First-principles data

IrPtGe$_2$ [No. 31], (010) surface, thickness t = 11.0 Å by LDA -> E$_{vac}$ − E$_F$ 5.11 eV
ordered Mg$_{0.5}$Zn$_{0.5}$O, (001)-oriented film, about 11 Å thick, with mercury in place of the outermost zinc by PBE -> E$_{vac}$ − E$_F$ 3.48 eV
Ti2CN [R-3m], (10-10) surface, 5.2 Å film by PBEsol -> E$_{vac}$ − E$_F$ 3.99 eV
ZrN, (10$\bar{1}$0)-oriented film, about 8 Å thick, with tantalum in place of the outermost zirconium by PBEsol -> E$_{vac}$ − E$_F$ 3.83 eV
AuAg$_3$ [No. 166], (11$\bar{2}$0) surface, thickness t = 8.6 Å by PBEsol -> E$_{vac}$ − E$_F$ 4.50 eV
NiAs$_2$, (111)-oriented film, about 10 Å thick, with bismuth in place of the outermost arsenic by revPBE -> E$_{vac}$ − E$_F$ 3.94 eV
marcasite FeTe$_2$, (001) surface, thickness t = 5.8 Å by PBEsol (remark: doubtful) -> E$_{vac}$ − E$_F$ 4.70 eV
ordered Mo$_{0.25}$W$_{0.75}$Te$_2$, freestanding sheet by revPBE -> E$_{vac}$ − E$_F$ 4.41 eV
Ti$_3$MoN$_2$ [No. 44], (010) surface, thickness t = 6.2 Å by PBEsol -> E$_{vac}$ − E$_F$ 3.59 eV
Th$_2$Al, (101)-oriented film, roughly 11 angstroms thick by optB86b-vdW -> E$_{vac}$ − E$_F$ 3.44 eV
α-rhombohedral B, (0001) surface, thickness t = 12.5 Å by TPSS -> E$_{vac}$ − E$_F$ 4.74 eV; vs experiment: B (phase not stated): work function = 4.5 eV (photoelectric)
Re$_3$Co [No. 194], (10$\bar{1}$0) surface, thickness t = 13.8 Å by PBE -> E$_{vac}$ − E$_F$ 4.72 eV
SrCu$_2$Sb$_2$ [No. 129], (100) surface, thickness t = 6.9 Å by r2SCAN -> E$_{vac}$ − E$_F$ 4.20 eV
L12 TiNi3 [Pm-3m], (111) surface, 8.2 Å film by r²SCAN+rVV10 -> E$_{vac}$ − E$_F$ 5.05 eV
NbB$_2$, (11$\bar{2}$0)-oriented film, about 9 Å thick, with tantalum in place of the outermost niobium by PBE -> E$_{vac}$ − E$_F$ 4.88 eV
CuGaTe2 [R-3m], (11-20) surface, 6.0 Å film by PBEsol -> E$_{vac}$ − E$_F$ 4.65 eV
face-centered cubic Au, (110) surface, thickness t = 8.7 Å by PBEsol+D3(BJ) -> E$_{vac}$ − E$_F$ 5.09 eV; vs experiment: work function = 5.2 eV (fcc, single crystal, (110) face)
TiNbO4 [Cmmm], (100) surface, 6.6 Å film by PBEsol -> E$_{vac}$ − E$_F$ 4.69 eV
Ti2CO [R-3m], (10-10) surface, 5.2 Å film by PBE -> E$_{vac}$ − E$_F$ 3.62 eV
CoCrS$_2$Br$_2$ [No. 25], freestanding sheet, 1L nanosheet by rVV10 (remark: doubtful) -> E$_{vac}$ − E$_F$ 5.88 eV
hcp Li [No. 194], (0001) surface, thickness t = 10.2 Å by PBE -> E$_{vac}$ − E$_F$ 3.37 eV; vs experiment: Li (bcc, Im-3m): work function = 2.9 eV (polycrystal, field emission)
Sr4Bi2O [I4/mmm], (100) surface, 12.6 Å film by PBEsol -> E$_{vac}$ − E$_F$ 2.24 eV
ZrNbC$_2$ [No. 166], (11$\bar{2}$0) surface, thickness t = 8.0 Å by PBEsol -> E$_{vac}$ − E$_F$ 3.55 eV
Ti$_3$Te$_4$ [No. 12], (001) surface, thickness t = 12.4 Å by PBE -> E$_{vac}$ − E$_F$ 4.70 eV